Calculations on a neutral vacant silicon site (10-fold site) in rhombohedral Pt2 Si2 Ti1 Zr1 (space group R3m) (24-atom cell, chemical potentials of the pure elements) with PBEsol yield a formation energy of 3.92 eV.
Calculations on a neutral vacant tellurium site in monoclinic Cd2 Hg1 Se2 Te1 (space group Cm) (36-atom cell, chemical potentials of the pure elements) with LDA (remark: doubtful: it includes the strain energy of another functional's geometry) yield a formation energy of 2.32 eV.